DFT results

O-deficient t-HfO₂ (P42/nmc) with 4.69% of O sites vacant and uncompensated (stress-free, Hf32O61 cell) was studied in r2SCAN+rVV10 (remark: this method missed its lab check), where its total energy relative to the ferroelectric orthorhombic phase (Pca21) equals 68.2 meV per formula unit.

Within GGA-PBEsol, antipolar orthorhombic Pbca Hf₀.₂₅Zr₀.₇₅O₂ (stress-free, one quasi-random Zr24Hf8O64 cell) (remark: not checked against measurements) is found to have a total energy relative to the ferroelectric orthorhombic phase (Pca21) of -12.6 meV per formula unit.

tetragonal P42/nmc Hf₀.₅Zr₀.₅O₂ with La substituting 6.25% of the cation sites and F substituting 3.12% of the anion sites (stress-free, one quasi-random Hf15Zr15La2O62F2 cell) was studied in LDA (remark: the same calculation in r2SCAN+rVV10 missed its lab check), where its total energy relative to the ferroelectric orthorhombic phase (Pca21) equals 25.4 meV per formula unit.

Within r2SCAN+rVV10, HfO₂ + 6.25 at.% Te (cation basis), orthorhombic Pbca, antipolar (stress-free, one quasi-random Hf30Te2O64 cell) (remark: not checked against measurements) is found to have a total energy relative to the ferroelectric orthorhombic phase (Pca21) of -7.2 meV per formula unit.

Ga,Sc-codoped t-ZrO₂ (P42/nmc) with 3.12% Ga and 3.12% Sc on the cation sublattice and 1.56% of O sites vacant for charge compensation (stress-free, one quasi-random Zr30GaScO63 cell) was studied in GGA-PBEsol (remark: the same calculation in r2SCAN+rVV10 missed its lab check), where its total energy relative to the ferroelectric orthorhombic phase (Pca21) equals 2.5 meV per formula unit.

Within r²SCAN, vacancy-compensated antipolar Pbca-ZrO₂ (12.5 cation% Al, 6.25 cation% Ge, 3.12% of O sites vacant) (stress-free, one quasi-random Zr26Al4Ge2O62 cell) (remark: not checked against measurements; the polar phase is strongly distorted) is found to have a total energy relative to the ferroelectric orthorhombic phase (Pca21) of -5.4 meV per formula unit.

Within HSE06 on r2SCAN+rVV10 geometries, tetragonal (P42/nmc) Hf0.5Zr0.5O2 with Al on 6.25% of the cation sites, Y on 6.25% of the cation sites and compensating vacancies on 3.12% of the O sites (stress-free, one quasi-random Hf14Zr14Al2Y2O62 cell) (remark: the same calculation in r2SCAN+rVV10 missed its lab check; the tetragonal cell is distorted, and is tetragonal only on average) is found to have a total energy relative to the ferroelectric orthorhombic phase (Pca21) of -56.9 meV per formula unit.

Within GGA-PBEsol, tetragonal (P42/nmc) ZrO2 with Lu on 12.5% of the cation sites and compensating vacancies on 3.12% of the O sites (stress-free, one quasi-random Zr28Lu4O62 cell) (remark: the same calculation in r2SCAN+rVV10 missed its lab check) is found to have a total energy relative to the ferroelectric orthorhombic phase (Pca21) of -30.9 meV per formula unit.

Within r²SCAN, Hf₀.₅Zr₀.₅O₂ with the monoclinic P21/c structure, Zn acceptors on 6.25% of the cation sublattice, O-site vacancies (3.12%) providing charge compensation (stress-free, one quasi-random Hf15Zr15Zn2O62 cell) (remark: not checked against measurements) is found to have a total energy relative to the ferroelectric orthorhombic phase (Pca21) of -50.8 meV per formula unit.

tetragonal (P42/nmc) Hf₀.₅Zr₀.₅O₂ doped with Al on 6.25% of the cation sites, with compensating vacancies on 1.56% and uncompensated vacancies on 1.56% of the O sites (stress-free, one quasi-random Hf15Zr15Al2O62 cell) was studied in r2SCAN+rVV10 (remark: this method missed its lab check), where its total energy relative to the ferroelectric orthorhombic phase (Pca21) equals 22.2 meV per formula unit.

Dy-doped tetragonal (P42/nmc) Hf₀.₅Zr₀.₅O₂ with Dy on 18.8% of cation sites and compensating vacancies on 4.69% of O sites (stress-free, one quasi-random Hf13Zr13Dy6O61 cell) was studied in LDA (remark: the same calculation in r2SCAN+rVV10 missed its lab check; the polar phase is strongly distorted; a more distorted form of the stress-free polar phase is lower; the tetragonal cell is distorted, and is tetragonal only on average; nearer to cubic than to tetragonal), where its total energy relative to the ferroelectric orthorhombic phase (Pca21) equals -84.3 meV per formula unit.

Within r2SCAN+rVV10, P42/nmc Zr:HfO₂ (75% Zr on the cation sublattice, dopants filling adjacent (100) cation planes in sequence, indexed in the polar-phase cell) (stress-free, Zr24Hf8O64 cell) (remark: this method missed its lab check) is found to have a total energy relative to the ferroelectric orthorhombic phase (Pca21) of 40.7 meV per formula unit.

antipolar orthorhombic Pbca Hf₀.₅Zr₀.₅O₂ with a calcium cation fraction of 6.25% and a compensating oxygen-vacancy concentration of 3.12% of O sites (stress-free, one quasi-random Hf15Zr15Ca2O62 cell) was studied in LDA (remark: not checked against measurements), where its total energy relative to the ferroelectric orthorhombic phase (Pca21) equals -16.2 meV per formula unit.

Within r²SCAN, HfO₂ with the monoclinic P21/c structure, Ca acceptors on 3.12% of the cation sublattice, O-site vacancies (1.56%) providing charge compensation (stress-free, one quasi-random Hf31CaO63 cell) (remark: not checked against measurements) is found to have a total energy relative to the ferroelectric orthorhombic phase (Pca21) of -55.5 meV per formula unit.

antipolar o-HfO₂ (Pbca) containing 6.25 cation% Ce in successively filled adjacent cation layers perpendicular to [010] of the polar phase (stress-free, Hf30Ce2O64 cell) was studied in GGA-PBEsol (remark: not checked against measurements), where its total energy relative to the ferroelectric orthorhombic phase (Pca21) equals -13.4 meV per formula unit.

Within r2SCAN+rVV10, non-polar orthorhombic (Pbcn) HfO2 with Zr on 75% of the cation sites (stress-free, one quasi-random Zr24Hf8O64 cell) (remark: not checked against measurements) is found to have a total energy relative to the ferroelectric orthorhombic phase (Pca21) of 99.2 meV per formula unit.

Within GGA-PBEsol, Co-doped tetragonal (P42/nmc) ZrO₂ with Co on 9.38% of cation sites and compensating vacancies on 4.69% of O sites (stress-free, one quasi-random Zr29Co3O61 cell) (remark: the same calculation in r2SCAN+rVV10 missed its lab check) is found to have a total energy relative to the ferroelectric orthorhombic phase (Pca21) of -35.9 meV per formula unit.

Within r2SCAN+rVV10, Lu/Nb co-doped tetragonal HfO₂ (P42/nmc) with 3.12% Lu and 3.12% Nb on the cation sites (stress-free, one quasi-random Hf30LuNbO64 cell) (remark: this method missed its lab check) is found to have a total energy relative to the ferroelectric orthorhombic phase (Pca21) of 71.4 meV per formula unit.

Within LDA, antipolar orthorhombic (Pbca) HfO2 (stress-free) (remark: not checked against measurements) is found to have a total energy relative to the ferroelectric orthorhombic phase (Pca21) of -18.6 meV per formula unit.

Within r2SCAN+rVV10, gadolinium and tantalum co-doped ZrO₂, monoclinic P21/c polymorph, 6.25% and 6.25% of cation sites respectively (stress-free, one quasi-random Zr28Gd2Ta2O64 cell) (remark: not checked against measurements) is found to have a total energy relative to the ferroelectric orthorhombic phase (Pca21) of -25.8 meV per formula unit.

Within r2SCAN+rVV10, La,Ge-codoped t-Hf₀.₅Zr₀.₅O₂ (P42/nmc) with 12.5% La and 6.25% Ge on the cation sublattice and 3.12% of O sites vacant for charge compensation (stress-free, one quasi-random Hf13Zr13La4Ge2O62 cell) (remark: this method missed its lab check; the tetragonal cell is distorted, and is tetragonal only on average) is found to have a total energy relative to the ferroelectric orthorhombic phase (Pca21) of -28.5 meV per formula unit.

Within LDA, La/Mo co-doped tetragonal HfO₂ (P42/nmc) with 12.5% La and 6.25% Mo on the cation sites (stress-free, one quasi-random Hf26La4Mo2O64 cell) (remark: the same calculation in r2SCAN+rVV10 missed its lab check; the tetragonal cell is distorted, and is tetragonal only on average) is found to have a total energy relative to the ferroelectric orthorhombic phase (Pca21) of -19.0 meV per formula unit.

Within LDA, lanthanum and tungsten co-doped HfO₂, antipolar orthorhombic phase (Pbca), at 6.25% and 3.12% of cation sites, respectively (stress-free, one quasi-random Hf29La2WO64 cell) (remark: not checked against measurements) is found to have a total energy relative to the ferroelectric orthorhombic phase (Pca21) of -19.4 meV per formula unit.

Within GGA-PBEsol, antipolar orthorhombic Pbca ZrO₂ with a dysprosium cation fraction of 6.25% and a compensating oxygen-vacancy concentration of 1.56% of O sites (stress-free, one quasi-random Zr30Dy2O63 cell) (remark: not checked against measurements) is found to have a total energy relative to the ferroelectric orthorhombic phase (Pca21) of -6.5 meV per formula unit.